First-principles data

* Nb₂VMn₆ (P1): r²SCAN volume 14.3 Å³ per atom